Formula & Symmetry & System & Theory & Remark & Result \\
\hline
PW & P6$_3$/mmc & started as NiAs type & rSCAN & - & density of states within about 0.2 eV of the Fermi level 0.361 states/eV per atom; mean Fermi velocity 7.089 10⁵ m/s \\
vulcanite CuTe & - & - & DFT-LDA & without LO-TO splitting & top optical phonon 228 cm-1 \\